{"compound": "NiCuF6", "space_group": "R-3", "system": "(11-20) surface, 12.2 Å film", "method": "r2SCAN", "remark": "doubtful: the cells may be in different spin or electronic states, so their differences needn't come from the stated change", "magnetic moment [μB/atom]": 0.3}
{"compound": "MnRh2Ga", "space_group": "No. 225", "method": "r2SCAN", "magnetic moment [μB/atom]": 1.1}
{"compound": "VPd (100)", "space_group": "No. 62", "system": "13.8 Å thick layer", "method": "r2SCAN", "magnetic moment [μB/atom]": 0.9}
{"compound": "Fe3Co3Ni (110)", "space_group": "No. 107", "system": "5.2 Å thick layer", "method": "r²SCAN+rVV10", "magnetic moment [μB/atom]": 2.2}
{"compound": "PtNi8 (101)", "space_group": "No. 139", "system": "12.8 Å thick layer", "method": "HSE06", "remark": "doubtful: the cells may be in different spin or electronic states, so their differences needn't come from the stated change", "magnetic moment [μB/atom]": 0.9}
{"compound": "Hf3Mn2Ag (110)", "space_group": "No. 123", "system": "6.6 Å thick layer", "method": "PBEsol", "magnetic moment [μB/atom]": 0.4}
{"compound": "FePtO3", "space_group": "No. 65", "method": "vdW-DF", "magnetic moment [μB/atom]": 0.6}
{"compound": "Pd2NiF8 (100)", "space_group": "No. 12", "system": "4.5 Å thick layer", "method": "PBEsol", "remark": "not the ground state; doubtful", "magnetic moment [μB/atom]": 0.1}
{"compound": "RuCo4Ni2", "space_group": "No. 107", "method": "PBEsol", "magnetic moment [μB/atom]": 1.0}
{"compound": "GdCd2", "space_group": "P6/mmm", "system": "(11-20) surface, 4.9 Å film", "method": "r2SCAN", "magnetic moment [μB/atom]": 2.9}
{"compound": "Mn5Ge", "space_group": "Cmmm", "method": "optPBE-vdW", "remark": "doubtful", "magnetic moment [μB/atom]": 0.5}
{"compound": "Ca2RuRhO6", "space_group": "C2/m", "system": "(110) surface, 8.9 Å film", "method": "HSE06", "magnetic moment [μB/atom]": 0.2}
{"compound": "Li2MnTeO6", "space_group": "C2", "system": "(100) surface, 7.1 Å film", "method": "r2SCAN", "magnetic moment [μB/atom]": 0.3}
{"compound": "RuRh2Co (110)", "space_group": "No. 123", "system": "7.5 Å thick layer", "method": "LDA", "magnetic moment [μB/atom]": 0.4}
{"compound": "MnFePd3Ni3", "space_group": "No. 99", "method": "r2SCAN", "magnetic moment [μB/atom]": 1.3}
{"compound": "Mn2AuN", "space_group": "No. 166", "method": "PBEsol", "magnetic moment [μB/atom]": 1.1}
{"compound": "RbCrCl3", "space_group": "No. 15", "method": "PBEsol", "remark": "not the ground state", "magnetic moment [μB/atom]": 0.8}
{"compound": "BaMoF6", "system": "(11-20)-oriented slab, about 11 Å thick, orientation given in the ordered crystal's axes, with hydrogen in place of the outermost fluorine", "method": "PBEsol", "magnetic moment [μB/atom]": 0.2}
{"compound": "FeCoTe4", "space_group": "No. 10", "system": "atomically thin sheet, 2-layer", "method": "r2SCAN", "magnetic moment [μB/atom]": 0.3}
{"compound": "MnPd4", "space_group": "I4/m", "system": "(001) surface, 5.9 Å film", "method": "PBEsol", "remark": "not the ground state", "magnetic moment [μB/atom]": 0.9}
{"compound": "La2FeCoCGe2 (010)", "space_group": "No. 8", "system": "4.0 Å thick layer", "method": "TM", "magnetic moment [μB/atom]": 0.1}
{"compound": "PdNiF2 (11-20)", "space_group": "No. 166", "system": "7.1 Å thick layer", "method": "r2SCAN", "magnetic moment [μB/atom]": 0.3}
{"compound": "BaMnWO6 (11-20)", "space_group": "No. 149", "system": "10.2 Å thick layer", "method": "LDA+U", "magnetic moment [μB/atom]": 0.3}
{"compound": "LuVO3 (100)", "space_group": "No. 62", "system": "11.1 Å thick layer", "method": "HSE06", "magnetic moment [μB/atom]": 0.4}